We ran DD-PBE0 on HSE06 geometries on the complex formed by a vacant O site and a Mg dopant on a Hf site (Va_O–Mg_Hf) in monoclinic HfO2 (P21/c, No. 14) (charge +1, spin 1/2, on the O site with 3 Hf at a mean 2.08 Å, about C1 symmetry, nucleus: Hf with 7 O at 2.02 to 2.24 Å, 2.18 Å from the atom with the most spin) (remark: this charge is never the stable one; the isotropic part lacks core polarization) and found that its isotropic ¹⁷⁷Hf hyperfine coupling a is -15.9 MHz and its axial ¹⁷⁷Hf hyperfine coupling b (A∥ = a + 2b) is -0.60 MHz.